[GGA-PBE] In2AlGaMg2O8 [Pm, No. 6], ε_[001] = +2%, uniaxial: V/N = 11.9 Å3/atom
[GGA-PBEsol] zinc-blende cadmium(II) sulfide [F-43m, No. 216] (remark: doubtful): mean clamped-ion dielectric constant = 6.537, long-wavelength index of refraction (isotropic average) = 2.557 [experiment: electronic permittivity = 5.27 (zincblende), refractive index = 2.5 (hawleyite, at 589 nm)]
[PBE+U] ZnFeAlO4 [Imma, No. 74]: largest on-site spin moment = 4.300 Bohr magnetons
[GGA-PBEsol] Co3Ni2Si10 [C2/m, No. 12]: minimum first-shell distance around Si = 2.259 Å, maximum first-shell Si–neighbour separation r_max = 2.678 Å
[PET-OMat-S (machine-learned potential)] NaLiBa2Sb2 [P-62m, No. 189]: formation energy from the elements = -0.87 eV per atom
[r²SCAN] SnMgSiGeN4 [Cm, No. 8], +2% equibiaxial strain in (001): me* = 0.64 m0
[RPBE] Ni2GeSi [P21/m], -0.8% biaxial strain in the (100) plane: near-Fermi-level density of states (DOS, window half-width ≈ 0.2 eV) = 0.324 states/eV per atom, average of the two in-plane principal stresses (tension taken as positive) = -1.141 GPa
[rSCAN] Zr2WHfSe8, sheet: work function = 5.27 eV
[r²SCAN] Nb3AsP2 [Cc, No. 9]: V/N = 16.5 Å3/atom
[PET-OMat-S (machine-learned potential)] Sc2AlP3 [Immm, No. 71]: lowest q = 0 optical phonon frequency ν_opt (minus sign if imaginary) = 84.47 cm-1
[LDA (VWN)] lanthanum monotelluride [Fm-3m, No. 225], using the InTe cell parameters: near-Fermi-level density of states (DOS, window half-width ≈ 0.2 eV) = 0.644 states/eV per atom, mean Fermi velocity ⟨vF⟩ = 6.782 10⁵ m/s
[rigid-ion Morse (force field)] MgCoO2 [P3m1, No. 156] (remark: not the ground state): Voigt–Reuss–Hill shear modulus = 31.45 GPa, VRH Young's modulus = 86.63 GPa, elastic modulus C11 = 170.5 GPa, elastic modulus C12 = 111.2 GPa, elastic modulus C13 = 98.60 GPa, elastic modulus C33 = 124.5 GPa